Computed values

## YFe3 (R-3m)
DFT (PBE) results
lattice constant a: 5.089 Å
lattice constant c: 24.26 Å
density: 7.043 g/cm³
mean distance to the nearest neighbour: 2.577 Å
shortest distance from Fe to its first shell of neighbours: 2.446 Å
longest distance from Fe to its first shell of neighbours: 2.552 Å
measured: a = 5.133, c = 24.6 Å (PuNi3 type)